r²SCAN run on rhombohedral MgZnSSe (R3m), (10-10) biaxial strain, ε = -1.5% finished: lowest q = 0 optical phonon frequency ν_opt (minus sign if imaginary) = 39.98 cm^-1, average high-frequency dielectric constant = 4.926, isotropically averaged refractive index n(λ → ∞) = 2.220
r²SCAN run on rhombohedral ordered Mg0.8Zn0.2S (R-3m) finished: lowest q = 0 optical phonon frequency ν_opt (minus sign if imaginary) = 71.95 cm^-1, average high-frequency dielectric constant = 5.426, isotropically averaged refractive index n(λ → ∞) = 2.329, ne − no = -0.028
r²SCAN run on monoclinic Li6YLuP4 (C2/m) finished: lowest q = 0 optical phonon frequency ν_opt (minus sign if imaginary) = 94.49 cm^-1
r²SCAN run on monoclinic B4N2AsP (Pm), P = 4.5 GPa finished: lowest q = 0 optical phonon frequency ν_opt (minus sign if imaginary) = 173.4 cm^-1
PBE0 run on rhombohedral SrRuHgH6 (R3m) finished: lowest q = 0 optical phonon frequency ν_opt (minus sign if imaginary) = 54.01 cm^-1
r²SCAN run on monoclinic Y6C2NO3 (C2/m), P = 2 GPa finished: lowest q = 0 optical phonon frequency ν_opt (minus sign if imaginary) = 142.6 cm^-1
r²SCAN run on AgAuAl2O4 (P-6m2) finished: lowest q = 0 optical phonon frequency ν_opt (minus sign if imaginary) = 58.12 cm^-1, orientation-averaged phonon thermal conductivity at 300 K = 36.66 W/mK, κ_lat ⊥ c at 300 K = 41.98 W/mK, κph ∥ c at 300 K = 26.01 W/mK, directionally averaged lattice thermal conductivity at 300 K without isotope scattering = 36.90 W/mK
LDA run on trigonal Mg2Zn2S3Se (P3m1) finished: lowest q = 0 optical phonon frequency ν_opt (minus sign if imaginary) = 36.08 cm^-1